Calculated properties

magnesium yttrium copper phosphide MgYCuP2 in P3m1, Ag substituting for Mg (AgMg), on 1 of 9 sublattice sites | HSE06 (remark: doubtful) | substitution energy E_sub: 1.90 eV
HgSbP in P3m1, Ge substituting for Sb, 1 in 9 | LDA (remark: doubtful: it includes the strain energy of another functional's geometry) | substitution energy E_sub: -0.05 eV
KYSiS4 in P21, Hf substituting for Y, 1 in 4 | PBEsol | substitution energy E_sub: 2.53 eV
iron cobalt tin silicide Fe4Co2SnSi in P-4m2, Cu substituting for Fe (CuFe) (13-fold site), on 1 of 16 sublattice sites | r²SCAN | substitution energy E_sub: 0.06 eV
scandium palladium germanide Sc2Pd2Ge in C2/c, Au substituting for Pd (AuPd), on 1 of 12 sublattice sites | PBEsol | substitution energy E_sub: 0.32 eV
Sc8CAs3S3 in R-3m, Si substituting for As (SiAs), on 1 of 6 sublattice sites | HSE06 (remark: doubtful: it includes the strain energy of another functional's geometry) | substitution energy E_sub: 1.75 eV
rubidium potassium mercury phosphide Rb2K2HgP2 in R-3m, Sb substituting for P (SbP), on 1 of 8 sublattice sites | AM05 (remark: doubtful: it includes the strain energy of another functional's geometry) | substitution energy E_sub: -0.17 eV
scheelite-type ZrSiO4, Sb substituting for Zr (SbZr), on 1 of 4 sublattice sites | HSE06 (remark: doubtful: it includes the strain energy of another functional's geometry) | substitution energy E_sub: 8.82 eV